First-principles data

hexagonal TiAg3 (P6_3/mmc)
functional: LAK
remark: doubtful: it includes the strain energy of another functional's geometry
ΔEf: 0.31 eV/atom

cubic perovskite SnHfO3
functional: MS0
ΔEf: -2.51 eV/atom

AgBiW2O8 (I-4)
functional: WC
ΔEf: -1.79 eV/atom

TiRu2CN2 (P-3m1)
functional: r²SCAN
ΔEf: -0.16 eV/atom

tetragonal Si4CGe3 (P-4m2)
functional: DFT-LDA
remark: doubtful: it includes the strain energy of another functional's geometry
ΔEf: 0.25 eV/atom

SrHfAu2 (P4/mmm)
functional: optB86b-vdW
ΔEf: -0.57 eV/atom

Ag3NbS3Se (R3m)
functional: rMS-RPBEl
ΔEf: -0.43 eV/atom

triclinic GaPOTeSe2 (P1)
functional: GGA-PBEsol
ΔEf: -0.57 eV/atom

cubic BaSrMg (F-43m)
functional: MS-B86bl
ΔEf: 0.15 eV/atom

cubic ZrIrPdAl (F-43m)
functional: HSE
remark: doubtful: it includes the strain energy of another functional's geometry
ΔEf: -1.01 eV/atom

trigonal Zr2N2Se (P-3m1)
functional: HSE
remark: doubtful: it includes the strain energy of another functional's geometry
ΔEf: -1.83 eV/atom

rhombohedral KLiNb2O6 (R3)
functional: GGA-PBEsol
ΔEf: -2.56 eV/atom

tetragonal RhZnAl4 (I4_1/amd)
functional: r²SCAN
ΔEf: -0.41 eV/atom

cubic Mn4Rh4BiSb3 (P-43m)
functional: HSE
ΔEf: -0.52 eV/atom

orthorhombic SnGe9 (Imm2)
functional: WC
remark: doubtful: it includes the strain energy of another functional's geometry
ΔEf: 0.02 eV/atom

tetragonal Ca2AlBiO6 (I4/m)
functional: GGA-PBEsol
ΔEf: -2.32 eV/atom

SrBi2S6 (P-31m)
functional: r²SCAN
ΔEf: -0.41 eV/atom

cubic MgLu3N (Pm-3m)
functional: GGA-PBEsol
ΔEf: -0.76 eV/atom

hexagonal LaZrZn6 (P-6m2)
functional: r²SCAN
ΔEf: -0.24 eV/atom

trigonal BaCaAg2P2 (P-3m1)
functional: r²SCAN
ΔEf: -0.87 eV/atom

cubic LiTaOsSi (F-43m)
functional: RPA@r2SCAN
ΔEf: -0.46 eV/atom

cubic NiPt3Al8 (Pm-3m)
functional: HSE
ΔEf: -0.87 eV/atom

Nb4C2SnS (P-6m2)
functional: r²SCAN
ΔEf: -0.76 eV/atom

tetragonal CsRbCd2Bi2 (P4mm)
functional: r²SCAN
ΔEf: -0.44 eV/atom

monoclinic K2CaZn2Te4 (C2/m)
functional: r2SCAN+SOC
ΔEf: -1.11 eV/atom

tetragonal Y2AsBi (P4/nmm)
functional: rMS-RPBEl
ΔEf: -0.86 eV/atom

tetragonal Cs2Ca2AsSb (P4mm)
functional: PET-OMAD-S (machine-learned potential)
ΔEf: -0.86 eV/atom

monoclinic Cd3FeCu2O6 (C2/m)
functional: DFT-LDA
remark: doubtful: it includes the strain energy of another functional's geometry
ΔEf: -1.03 eV/atom

trigonal In3Al3N2As4 (P3m1)
functional: revTPSS
remark: doubtful: it includes the strain energy of another functional's geometry
ΔEf: -0.16 eV/atom

Ag6TeSe6 (R-3m)
functional: WC
remark: doubtful: it includes the strain energy of another functional's geometry
ΔEf: 0.05 eV/atom

ilmenite cadmium metastannate (R-3)
functional: WC
ΔEf: -1.45 eV/atom

monoclinic BeCu2GeSe3S (Cm)
functional: PET-OMAD-S (machine-learned potential)
ΔEf: -0.40 eV/atom